First-principles data

otherwise H-covered 4H-SiC(000-1) with bilayer steps, reaction SiH3CH3(g) → SiH2CH3* + H* (dissociative adsorption) at two neighbouring atoms of a step's edge (bare Si and bare Si), 2.62 nm² cell by HSE06-D3(BJ)//r2SCAN+rVV10 (remark: not checked against measurements; a structure isn't fully relaxed; its electronic state is in doubt) -> adsorption energy before reaction, E(adsorbed) − E(separated) -0.39 eV, product energy referenced to the separated reactants -3.28 eV
amorphous Ga2O3, O atom (bonded to 3 Ga; 3.27 Å from the defect) at an O vacancy holding two H (charge 0; as two H on metals; the missing O was bonded to 4 Ga; nearest metals Ga at 1.8 Å, Ga at 2.1 Å, Ga at 2.2 Å, Ga at 2.3 Å and Ga at 3.2 Å) by r2SCAN meta-GGA (remark: such values missed their lab check; a learned potential made the glass) -> C_Q(¹⁷O) 5.53 MHz, asymmetry parameter of the nuclear quadrupole interaction 0.54
amorphous InGaZnO₄ with 6.9 OH/nm², tricarbonyl(trimethylenemethane)ruthenium adsorbed, 1.16 nm² cell by transition-state theory on r2SCAN+rVV10 (remark: not checked against measurements; one patch of a glass that a learned potential made; the slab has a lower form) -> Arrhenius desorption activation energy of the intact molecule at 250 °C 0.71 eV, log10(ν_des / s⁻¹) for desorption of the intact molecule at 250 °C 17.1, log10(k_des/s⁻¹) for molecular desorption at 150 °C 8.7, log10(k_des/s⁻¹) for molecular desorption at 250 °C 10.3, log10(k_des/s⁻¹) for molecular desorption at 350 °C 11.4, log10(k_des/s⁻¹) for molecular desorption at 450 °C 12.2
atomic C on C-precovered Mo(110) (8.9 C/nm²), 1.12 nm² cell by rev-vdW-DF2 (remark: the surface itself rearranges; the layer rearranges into a higher form than its reference, and a lower one may exist; the layer has a lower arrangement that the search missed; may include a further rebuilding of the surface) -> shortest C-Mo distance (adsorbate C, surface Mo) 2.02 Å
the reaction Ru(C6H6)* → Ru(cyclo[CCHCHCHCHCH])* + H* on Ru(10-11) by optB88-vdW//rev-vdW-DF2 (remark: this method puts whole depositions too far uphill) -> reaction energy for separately adsorbed reactants and products -0.31 eV
aqueous-phase Si–H scission by H₂F₃⁻ in the SiH(SiH₃)₂-H cluster model of Si, 3 further explicit waters, etchant at 1 mol/L, associative path by PBE0-D3(BJ)/SMD//B3LYP-D4 (remark: this method missed its lab check) -> Gibbs free energy of association of the separated reactants into the reactant complex at 25 °C 29.2 kJ/mol, Gibbs activation energy ΔG‡ of TS1 measured from the separate reactants (2 H transfers with formation of the Si-F bond, 25 °C) 70.9 kJ/mol, Gibbs free energy of the intermediate (adduct) relative to the separated reactants at 25 °C 68.5 kJ/mol, ΔG(separated reactants → TS2) at 25 °C (2 H transfers with Si–H bond breaking) 74.0 kJ/mol, free energy of the product complex with respect to the isolated reactants at 25 °C -20.9 kJ/mol
bare (0001) surface of α-Al₂O₃, surface Al atom (bonded to 3 O, and to F of the adsorbate; 0.6 Å above the adsorbate-free surface's top heavy atom) beside intact adsorbed WF6, coverage 0.73 per nm² by r2SCAN+rVV10 (remark: partly dissociated, with a bond stretched by over 18%; at best metastable, as a reacted form is lower; a bond of the surface opens) -> minimum Al–O bond length 1.70 Å, maximum Al–O bond length 1.89 Å, interatomic distance of the Al-F bond (substrate to adsorbate) 1.75 Å
(101)-oriented α-cristobalite SiO₂ with a single-silanol surface concentration of 4.9 × 10¹⁴ cm⁻², surface O atom (bonded to H and Si, and to Zr of the adsorbate; level with the adsorbate-free surface's top heavy atom) beside the adsorbed product of the step O-Zr(NMe2)3* + H2O → O-Zr(NMe2)2(OH)* + HNMe2 (earlier: Zr(NMe2)4 binds at O-H and loses NMe2 as HNMe2), coverage 0.61 per nm² by r2SCAN ΔSCF on r2SCAN+rVV10 geometries (remark: its lab check passed, but had no case like this; the product may have lower forms) -> O 1s core-level binding energy (CLBE, from the surface's pre-adsorption vacuum level, aligned to one measured peak) 539.27 eV, O 1s core-level shift with respect to the substrate line 1.30 eV, O 1s initial-state shift vs. the substrate line 1.10 eV, ΔBE_final(O 1s) vs. substrate peak 0.20 eV
amorphous indium zinc oxide with an atomic In:Zn ratio of 5:1, O atom (bonded to 4 In at 2.15 to 2.31 Å) (the higher in coupling of 2 such), defect-free, quenched sample 1 by r2SCAN meta-GGA (remark: such values missed their lab check; a learned potential made the glass) -> C_Q(¹⁷O) 2.86 MHz, asymmetry parameter of the nuclear quadrupole interaction 0.23
appearance of Cl⁺ from gaseous AuCl(PF₃) under electron impact (co-products: Au(PF₃) + 2 e⁻) by r2SCAN-D4//ωB97X-D3(BJ) (remark: not checked against measurements) -> 0 K thermochemical threshold energy 17.57 eV
Ti2ReB2 (P4/mbm), r2SCAN structure by HSE06 hybrid DFT -> average Fermi velocity 6.82 ×10⁵ m/s
N on O's site in amorphous In-Zn oxide (In:Zn = 2:1), at an O site originally bonded to Zn at 1.96 Å, Zn at 2.04 Å, In at 2.13 Å, In at 2.20 Å by HSE06 (relaxed in HSE06) (remark: a learned potential made the glass; not checked against measurements, and a related check on crystals missed; one site in one model) -> energy change on filling the oxygen vacancy from ½N₂ (charge 0 before and -1 after, Fermi level at the conduction band edge, negative if favourable) 0.92 eV